According to DFT (r2SCAN), Sc5SnBi4 (I4/m, tetragonal) has a density of states within about 0.4 eV of the Fermi level of 0.296 states/eV per atom.
According to DFT (r2SCAN), a Ta dopant on a Nb site in scandium orthoniobate (ScNbO4) (Pnc2, orthorhombic) (1-in-8 replacement) has a lattice constant a of 5.109 Å, a lattice constant b of 4.810 Å, a lattice constant c of 5.702 Å, a mean distance from the doped site to its 4 nearest neighbours of 1.924 Å and a change in volume per atom of -0.021 %.
At the DFT (r2SCAN) level, TaV3O10 (P1, triclinic) (remark: doubtful) shows an electron effective mass of 3.29 electron masses.
According to DFT-PBEsol, Bi substituting for Nb (site 1 of 2) in TaNb2N3 (P-3m1) (1 in 16) has a density of states within about 0.4 eV of the Fermi level of 0.239 states/eV per atom.
At the TASK level, the BaCaPb (101) surface (P4/nmm, tetragonal) (8.9 Å thick film) shows an ionization energy of 3.41 eV.
At the hybrid DFT (HSE06) level, the (010) surface of Ta2NbP (Cmcm) (4.8 Å film) shows a calculated band gap of 0.00 eV.
According to hybrid DFT (HSE06), a neutral Al-on-As antisite (site 1 of 2) in In2Al3As4Sb (I-4m2, tetragonal) (30 atoms per supercell, pure elements as reference) (remark: doubtful: it includes the strain energy of another functional's geometry) has a formation energy of 3.41 eV.
According to SOGGA, an Au dopant on a Hg site in Hg3AsS4Br (P63mc, hexagonal) (1-in-12 replacement) (remark: doubtful: it includes the strain energy of another functional's geometry) has a substitution energy of 1.33 eV.